First-principles data

compound & symmetry & system & functional & net moment change per monovacancy (ΔM_vac) [Bohr magnetons] \\
\hline
rhombohedral Ba2ZrNbO6 & R-3m, No. 166 & neutral Zr vacancy & r²SCAN & 0.00 \\
tetragonal AuPaO4 & I4/mcm, No. 140 & neutral O vacancy & r²SCAN & 0.00 \\
trigonal Ni14Cu10Ag3 & P-3m1, No. 164 & neutral Cu vacancy & r²SCAN & 0.62 \\
monoclinic Ca2FeAlO6 & P2_1/c, No. 14 & neutral O vacancy & r²SCAN & 1.99 \\